Ba3SrMg4F16 (Cm)
functional: r2SCAN
volume: 14 Å³ per atom